First-principles data

Crystal	System	Functional	Remark	Mo-O bond distance [angstrom]	Length of the shortest molybdenum–molybdenum bond [angstrom]	Longest Mo-Mo bond distance [angstrom]	Surface–adsorbate Mo–C bond length [angstrom]
half-monolayer (2×1) phase of O in triply coordinated sites on Mo(110)	surface Mo atom (bonded to O and 10 Mo, and to C of the adsorbate; 1.2 Å below the adsorbate-free surface's top heavy atom) beside intact adsorbed 3-hexyne, coverage 0.89 per nm²	r2SCAN+rVV10	a bond of the surface opens	2.04	2.58	3.18	2.18